First-principles data

Compound  System  Functional  Remark  Free energy difference at 25 °C between the two points that fix the ωB97M-V barrier (upper minus lower) [kJ/mol]
the aqueous cleavage of the Al-O bond of AlCl2(H2O)-OAl(OH)2(H2O) (a cluster model of Al2O3) by HCl  3 further explicit waters, etchant at 1 mol/L, its parts already together, a path on which the metal first binds the new group  B3LYP-D4/C-PCM  this method missed its lab check; the metal has fewer neighbors than in many solids, so may react far more easily than its film; the metal may hold too few waters; ωB97M-V's barriers on metals are below measured ones; forms with a further bridge, which can be much lower, were left out  71.2
cleavage of the Si-N bond in Si(NHSiH₃)₂(NH₂)-NHSiH₃ (Si3N4 cluster model) by aqueous HF in the presence of H₃PO₄  with 3 extra water molecules treated explicitly, 1 mol L⁻¹ preassembled etchant, via an associative pathway  B3LYP-D4/C-PCM  this method missed its lab check; ωB97M-V's Si-N barriers are far below those from measured etch rates  34.6
aqueous oxidation of the Si-Ge bond of Si(OH)-Ge at a corner of a ten-atom cage cut from silicon and capped with H, as on a (111) face, with Si elsewhere (a cluster model of SiGe) by HO2⁻  3 extra explicit H2O, [etchant] = 1 M, multistep oxidation pathway  B3LYP-D4/C-PCM  this method missed its lab check; ωB97M-V's barriers for Ge and SiGe are far above those from measured etch rates  52.9
the aqueous cleavage of the Si-N bond of Si(OH)2F-NHSiH3 (a cluster model of silicon nitride) by OH⁻ with N(CH3)4⁺  3 further explicit waters, etchant at 1 mol/L, its parts already together, associative path  B3LYP-D4/C-PCM  this method missed its lab check; ωB97M-V's Si-N barriers are far below those from measured etch rates  73.1